First-principles data

| compound | symmetry | system | theory | result | measured |
|---|---|---|---|---|---|
| monoclinic Li$_3$TlCl$_6$ | C2/m | - | DFT-r2SCAN | high-frequency dielectric constant ε$_∞$ 3.36; lowest optical phonon frequency at Γ 75 cm^-1; maximum phonon frequency ω$_{max}$ at Γ (with NAC) 382 cm^-1; total hyperbolic bandwidth 250 cm^-1; lowest polar phonon frequency 76 cm^-1 | - |
| Os5Ir4C | P-6m2 | - | DFT-r2SCAN | density 21.64 g cm⁻³; crystal binding energy relative to isolated atoms 7.51 eV atom⁻¹; DOS at E$_F$ 0.729 per eV per atom | - |
| NbSe2IBr | Cm | - | r2SCAN+rVV10 | theoretical band-gap energy 1.14 eV | - |
| cubic LiLaS$_2$ | Fd-3m | - | DFT-r2SCAN | net spin moment 0.00 μB/atom | - |
| tetragonal CuAl$_3$ | P4/mmm | - | r2SCAN+rVV10, from the Fermi surface | mean plasma energy ħω_p 9.29 eV | - |
| hexagonal Ra$_2$TiSnO$_6$ | P6$_3$mc | - | DFT-r2SCAN | ΔH$_f$ -2.81 eV atom⁻¹ | - |
| α-BiB$_3$O$_6$ | - | - | r2SCAN+D3 | density 5.10 g cm⁻³; formation energy with respect to competing phases 28 meV atom⁻¹ | density 5.033 g/cm³ (α, single crystal) |
| cubic ZrNi$_3$H$_4$ | P-43m | - | DFT-r2SCAN | atomic volume 8.2 A^3/atom | - |
| orthorhombic RbCl$_5$ | Fmm2 | - | r2SCAN+rVV10 | net spin moment 0.00 μB/atom | - |
| hexagonal KMoO$_3$F | P-6m2 | - | DFT-HSE06 | theoretical lowest direct bandgap 5.43 eV; density 2.30 g cm⁻³; formation energy with respect to competing phases 112 meV atom⁻¹ | - |
| monoclinic (S$_2$Cl$_2$)(I$_2$) | C2/c | - | rev-vdW-DF2 | net spin moment 0.00 μB/atom | - |
| cubic LiLa$_3$S$_4$ | Pm-3m | element: Li | PBEsol, harmonic | lowest zone-centre optic phonon wavenumber calculated with PBEsol (negative when imaginary) -11 cm^-1; PBEsol wavenumber of the highest mode at q = 0 with no LO-TO correction 276 cm^-1; lowest phonon frequency at cell-doubling q-points (PBEsol, negative if imaginary) -13 cm^-1; PBEsol highest phonon frequency ω$_{max}$ 287 cm^-1 | - |
| rhombohedral RhTe$_6$Br$_3$ | R-3c | - | r2SCAN+D4 | depth of the highest opposite-spin valence state below the valence band maximum 0.00 eV | - |
| ThPd2 | I4/mmm | - | r2SCAN+rVV10 | net spin moment 0.00 μB/atom | - |
| orthorhombic BaPoO$_3$ | Imma | - | DFT-HSE06 | theoretical lowest direct bandgap 0.34 eV | - |
| orthorhombic NaCdP | Pnma | - | DFT-r2SCAN | hole effective mass in the heaviest direction 1.11 m0; separation ΔE between the top valence band and the next lower band at the hole band edge 0.04 eV; minimum energy separation to the next conduction band for states near the CBM 0.42 eV; minimum splitting between the top two valence bands near the VBM 0.00 eV; splitting between the spin-up and spin-down conduction band minima 0.00 eV; depth of the highest opposite-spin valence state below the valence band maximum 0.00 eV | - |